Simulation summary

r²SCAN+rVV10 run on bare rutile TiO2(110), reaction Ti* + 2 Zn(CH3)2(g) → [2 Zn in Ti's place]* + Ti(CH3)4(g) at a top Ti atom (originally bonded to 5 O), 1.15 nm² cell (remark: not checked against measurements; sensitive to the slab's thickness) finished: ΔE_rxn of the conversion = 3.10 eV